Simulation summary

| Compound | Space group | Functional | C_abs/V of a small sphere in water (400–700 nm) [μm²/μm³] | C_abs/V of a small sphere in water (700–1350 nm) [μm²/μm³] |
|---|---|---|---|---|
| Fe3Ti2Zn | #194 | DFT-r2SCAN | 13 | 4.2 |
| Ag3Sn | Pmm2 | DFT-r2SCAN | 16 | 3.2 |
| Cu2RhSc4Zn | #166 | DFT-r2SCAN | 23 | 8.7 |
| NbVW | #67 | DFT-r2SCAN | 12 | 3.9 |
| GeLaPt2Sb | #11 | DFT-r2SCAN | 16 | 7.9 |
| LiTi3S6 | P-3m1 | r²SCAN+rVV10 | 15 | 3.8 |
| Ti4CoCu | P4/mmm | DFT-r2SCAN | 14 | 4.0 |
| CaNpP2 | #166 | DFT-r2SCAN | 13 | 3.8 |